Q: What does r²SCAN give for Y$_{2}$Co$_{2}$SnC (Immm, #71)?
A: The ρ × λ (worst axis) is 21.5 ×10⁻¹⁶ Ω m².

Task: estimate the r²SCAN result for Ag3Au12Sb (P4/mmm).
Answer: ρ × λ (worst axis) 15.9 ×10⁻¹⁶ Ω m²

Q: What does r²SCAN give for MgPt5As (P4/mmm)?
A: The ρ × λ (worst axis) is 18.6 ×10⁻¹⁶ Ω m².

Task: estimate the r²SCAN result for TcRu (P-6m2).
Answer: ρ × λ (worst axis) 5.39 ×10⁻¹⁶ Ω m²

Task: estimate the r2SCAN+rVV10 result for Ca4PtBiO (I4mm).
Answer: ρ × λ (worst axis) 130 ×10⁻¹⁶ Ω m²

Q: What does r²SCAN give for LiY6Al5 (Cmmm)?
A: The ρ × λ (worst axis) is 34.2 ×10⁻¹⁶ Ω m².

Q: What does r²SCAN give for Co$_{3}$RhSb$_{4}$ (P2/m, #10)?
A: The ρ × λ (worst axis) is 20.2 ×10⁻¹⁶ Ω m².

Task: estimate the r²SCAN result for Y$_{3}$C (R$\bar{3}$m, #166).
Answer: ρ × λ (worst axis) 78.9 ×10⁻¹⁶ Ω m² and spin polarization of the current 57 %

Task: estimate the r2SCAN+rVV10 result for Y$_{3}$Te$_{2}$S (I4/mmm, #139).
Answer: ρ × λ (worst axis) 194 ×10⁻¹⁶ Ω m²

Task: estimate the r²SCAN result for Ti$_{2}$Bi (Cmcm, #63).
Answer: ρ × λ (worst axis) 30.1 ×10⁻¹⁶ Ω m²

Task: estimate the r²SCAN result for ErRhGe (Pnma, #62).
Answer: ρ × λ (worst axis) 29.1 ×10⁻¹⁶ Ω m²

Q: What does r²SCAN give for Ti4Ga2CO (P-3m1)?
A: The ρ × λ (worst axis) is 76.4 ×10⁻¹⁶ Ω m².

Task: estimate the r²SCAN result for Pd$_{2}$GaTe (P2$_{1}$/c, #14).
Answer: ρ × λ (worst axis) 37.4 ×10⁻¹⁶ Ω m²

Q: What does r²SCAN give for Rh$_{5}$Ir (Cmmm, #65)?
A: The ρ × λ (worst axis) is 4.73 ×10⁻¹⁶ Ω m².

Task: estimate the r²SCAN result for Sc$_{11}$Pt$_{4}$Au$_{9}$ (Cmmm, #65).
Answer: ρ × λ (worst axis) 19.7 ×10⁻¹⁶ Ω m²

Q: What does r²SCAN give for Ba$_{8}$Pd$_{5}$Au (I$\bar{4}$, #82)?
A: The ρ × λ (worst axis) is 39.4 ×10⁻¹⁶ Ω m².

Task: estimate the r²SCAN result for Hf3CoC (Cmcm).
Answer: ρ × λ (worst axis) 49.8 ×10⁻¹⁶ Ω m²

Task: estimate the r²SCAN result for Ti2VNi12Al (P-6m2).
Answer: ρ × λ (worst axis) 73.9 ×10⁻¹⁶ Ω m²

Q: What does r2SCAN+rVV10 give for Ba3YSe4 (Cmmm)?
A: The ρ × λ (worst axis) is 38.8 ×10⁻¹⁶ Ω m².

Task: estimate the r²SCAN result for Sr$_{4}$Ag$_{3}$Au (Pmm2, #25).
Answer: ρ × λ (worst axis) 26.2 ×10⁻¹⁶ Ω m²

Task: estimate the r²SCAN result for PdCuAg$_{2}$ (P4/mmm, #123).
Answer: ρ × λ (worst axis) 10.7 ×10⁻¹⁶ Ω m²

Task: estimate the r²SCAN result for La$_{5}$Sc (R32, #155).
Answer: ρ × λ (worst axis) 43.3 ×10⁻¹⁶ Ω m²

Q: What does r²SCAN give for ScPd$_{2}$Zn$_{10}$ (Fmmm, #69)?
A: The ρ × λ (worst axis) is 12.8 ×10⁻¹⁶ Ω m².

Q: What does r²SCAN give for YZrCu$_{3}$ (Cmcm, #63)?
A: The ρ × λ (worst axis) is 33.4 ×10⁻¹⁶ Ω m² and the spin polarization of the current is 7 %.

Q: What does r²SCAN give for LiSr$_{6}$Tl (I4/mmm, #139)?
A: The ρ × λ (worst axis) is 470 ×10⁻¹⁶ Ω m².

Task: estimate the r²SCAN result for Fe$_{3}$RhPt$_{2}$ (P4/mmm, #123).
Answer: ρ × λ (worst axis) 18.5 ×10⁻¹⁶ Ω m²

Task: estimate the r²SCAN result for ScCr$_{6}$Ge$_{6}$ (Amm2, #38).
Answer: ρ × λ (worst axis) 94.8 ×10⁻¹⁶ Ω m²

Task: estimate the r²SCAN result for Sc$_{6}$PdAs$_{2}$S$_{3}$ (C2/m, #12).
Answer: ρ × λ (worst axis) 41.4 ×10⁻¹⁶ Ω m²

Task: estimate the r²SCAN result for Ag5AsO6 (C2/m).
Answer: ρ × λ (worst axis) 50.2 ×10⁻¹⁶ Ω m²

Task: estimate the r²SCAN result for Ba$_{2}$BiCuO$_{6}$ (I4/mmm, #139).
Answer: ρ × λ (worst axis) 585 ×10⁻¹⁶ Ω m²

Task: estimate the r²SCAN result for Sr$_{2}$CaSn$_{6}$ (C2/m, #12).
Answer: ρ × λ (worst axis) 65.9 ×10⁻¹⁶ Ω m²

Q: What does r2SCAN+rVV10 give for Sr$_{8}$AsP$_{5}$ (I$\bar{4}$, #82)?
A: The ρ × λ (worst axis) is 34.5 ×10⁻¹⁶ Ω m².